Calculated properties

| Formula | Symmetry | Functional | Result |
|---|---|---|---|
| Na$_2$RbSi$_{17}$ | Fd$\bar{3}$m, no. 227 | r2SCAN | interband ε2 (3 eV) 8.7; interband ε2 (5 eV) 15 |
| BaAu6Sn4 | P-6 | r2SCAN | interband ε2 (3 eV) 11; interband ε2 (5 eV) 4.8 |
| Ni2Te | P-3m1 | r²SCAN+rVV10 | interband ε2 (3 eV) 8.6; interband ε2 (5 eV) 7.6 |
| ZnAuNb$_3$ | P2$_1$3, no. 198 | r2SCAN | interband ε2 (0.5 eV) 109; interband ε2 (0.75 eV) 77; interband ε2 (1 eV) 60; interband ε2 (1.25 eV) 50; interband ε2 (1.5 eV) 43; interband ε2 (2 eV) 29 |
| Ag$_4$CuMg$_3$ | I4/mmm, no. 139 | r2SCAN | interband ε2 (3 eV) 6.2; interband ε2 (5 eV) 2.9 |
| Ni$_2$MgLa | Pnma, no. 62 | r2SCAN | interband ε2 (3 eV) 13; interband ε2 (5 eV) 4.6 |
| Y5In2O2 | Imma | r2SCAN | interband ε2 (0.5 eV) 23; interband ε2 (0.75 eV) 23; interband ε2 (1 eV) 19; interband ε2 (1.25 eV) 19; interband ε2 (1.5 eV) 21; interband ε2 (2 eV) 15 |
| TaRu$_2$Si | I4/mmm, no. 139 | r2SCAN | interband ε2 (3 eV) 29; interband ε2 (5 eV) 16 |
| Ni$_2$TcU | P4/mmm, no. 123 | r2SCAN | interband ε2 (3 eV) 34; interband ε2 (5 eV) 14 |
| AgY$_2$Se | R$\bar{3}$m, no. 166 | r²SCAN+rVV10 | interband ε2 (3 eV) 6.2; interband ε2 (5 eV) 8.3 |
| Zr$_3$HfAs$_2$P$_2$ | P3m1, no. 156 | r2SCAN | interband ε2 (0.5 eV) 50; interband ε2 (0.75 eV) 40; interband ε2 (1 eV) 34; interband ε2 (1.25 eV) 28; interband ε2 (1.5 eV) 23; interband ε2 (2 eV) 17 |
| Sn$_2$PTe | R$\bar{3}$m, no. 166 | r²SCAN+rVV10 | interband ε2 (3 eV) 16; interband ε2 (5 eV) 4.3 |
| ZnNi$_6$Mo | P4/mmm, no. 123 | r2SCAN | interband ε2 (3 eV) 16; interband ε2 (5 eV) 7.2 |
| Ru$_2$Sc$_3$Li | P4/mmm, no. 123 | r2SCAN | interband ε2 (0.5 eV) 52; interband ε2 (0.75 eV) 16; interband ε2 (1 eV) 12; interband ε2 (1.25 eV) 17; interband ε2 (1.5 eV) 17; interband ε2 (2 eV) 15 |
| Sr2Pd3AgIn4 | P-4m2 | r2SCAN | interband ε2 (3 eV) 4.8; interband ε2 (5 eV) 4.3 |
| AuPtHf | P4/mmm, no. 123 | r2SCAN | interband ε2 (0.5 eV) 5.3; interband ε2 (0.75 eV) 5.7; interband ε2 (1 eV) 8.7; interband ε2 (1.25 eV) 14; interband ε2 (1.5 eV) 11; interband ε2 (2 eV) 8.7 |
| GaFe$_4$Ti | F$\bar{4}$3m, no. 216 | r2SCAN | interband ε2 (3 eV) 17; interband ε2 (5 eV) 9.3 |
| YPd4AuAl2 | I4/mmm | r2SCAN | interband ε2 (3 eV) 14; interband ε2 (5 eV) 6.5 |
| MgZrRhGa | F-43m | r2SCAN | interband ε2 (0.5 eV) 32; interband ε2 (0.75 eV) 31; interband ε2 (1 eV) 63; interband ε2 (1.25 eV) 37; interband ε2 (1.5 eV) 21; interband ε2 (2 eV) 16 |
| Pt$_4$PdCo$_4$ | I4/mmm, no. 139 | r2SCAN | interband ε2 (0.5 eV) 128; interband ε2 (0.75 eV) 92; interband ε2 (1 eV) 64; interband ε2 (1.25 eV) 52; interband ε2 (1.5 eV) 36; interband ε2 (2 eV) 25 |
| Sn$_4$InPt$_3$Sr$_2$ | P$\bar{4}$m2, no. 115 | r2SCAN | interband ε2 (3 eV) 8.9; interband ε2 (5 eV) 6.7 |
| In$_2$LaBa$_2$Sb$_4$ | C2/m, no. 12 | r²SCAN+rVV10 | interband ε2 (0.5 eV) 9.6; interband ε2 (0.75 eV) 8.5; interband ε2 (1 eV) 9.0; interband ε2 (1.25 eV) 8.0; interband ε2 (1.5 eV) 8.9; interband ε2 (2 eV) 9.8 |
| In$_5$IrSc$_6$ | Immm, no. 71 | r2SCAN | interband ε2 (0.5 eV) 45; interband ε2 (0.75 eV) 47; interband ε2 (1 eV) 32; interband ε2 (1.25 eV) 23; interband ε2 (1.5 eV) 20; interband ε2 (2 eV) 18 |
| CaAuCd | Pnma | r2SCAN | interband ε2 (0.5 eV) 64; interband ε2 (0.75 eV) 44; interband ε2 (1 eV) 39; interband ε2 (1.25 eV) 22; interband ε2 (1.5 eV) 17; interband ε2 (2 eV) 15 |
| RuYP | P$\bar{6}$2m, no. 189 | r2SCAN | interband ε2 (0.5 eV) 5.0; interband ε2 (0.75 eV) 8.0; interband ε2 (1 eV) 8.9; interband ε2 (1.25 eV) 11; interband ε2 (1.5 eV) 15; interband ε2 (2 eV) 18 |
| Rh$_9$Hf$_3$Y$_3$Si$_2$ | P$\bar{6}$2m, no. 189 | r2SCAN | interband ε2 (0.5 eV) 66; interband ε2 (0.75 eV) 42; interband ε2 (1 eV) 32; interband ε2 (1.25 eV) 28; interband ε2 (1.5 eV) 27; interband ε2 (2 eV) 15 |
| AlW$_4$V | C2/m, no. 12 | r2SCAN | interband ε2 (0.5 eV) 58; interband ε2 (0.75 eV) 40; interband ε2 (1 eV) 37; interband ε2 (1.25 eV) 30; interband ε2 (1.5 eV) 27; interband ε2 (2 eV) 28 |
| ZrHfLa$_2$P$_4$ | P2/m, no. 10 | r2SCAN | interband ε2 (3 eV) 9.6; interband ε2 (5 eV) 10 |
| Np2Se5 | P42/nmc | r2SCAN | interband ε2 (0.5 eV) 25; interband ε2 (0.75 eV) 14; interband ε2 (1 eV) 14; interband ε2 (1.25 eV) 12; interband ε2 (1.5 eV) 7.9; interband ε2 (2 eV) 3.7 |
| Sc2PTe | R-3m | r2SCAN | interband ε2 (3 eV) 9.2; interband ε2 (5 eV) 8.8 |
| Ga$_2$ZnPt$_2$Y | P$\bar{3}$m1, no. 164 | r2SCAN | interband ε2 (0.5 eV) 86; interband ε2 (0.75 eV) 47; interband ε2 (1 eV) 21; interband ε2 (1.25 eV) 13; interband ε2 (1.5 eV) 14; interband ε2 (2 eV) 8.8 |
| SnMg$_{14}$Sb | P$\bar{6}$m2, no. 187 | r2SCAN | interband ε2 (0.5 eV) 105; interband ε2 (0.75 eV) 103; interband ε2 (1 eV) 85; interband ε2 (1.25 eV) 56; interband ε2 (1.5 eV) 46; interband ε2 (2 eV) 21 |